Simulation summary

Formula, Theory, Remark, Hopping diffusion barrier in the easiest direction [eV]
single Mo adatom on the Mo(110) surface, RPBE, the same calculation in r2SCAN+rVV10 missed its lab check on barriers, 0.559